Simulation summary

formula, space group, functional, mixing energy relative to VGe₂ and VSn₂ in the P6222 structure [meV/atom], isotropic Poisson ratio (VRH), longitudinal sound velocity vl (polycrystalline) [km/s], S-wave velocity of the polycrystalline material [km/s], ΘD (elastic) [K]
vanadium tin germanide V₃Sn₅Ge, "C2, monoclinic", GGA-PBEsol, 31.02, 0.257, 4.903, 2.805, 352.1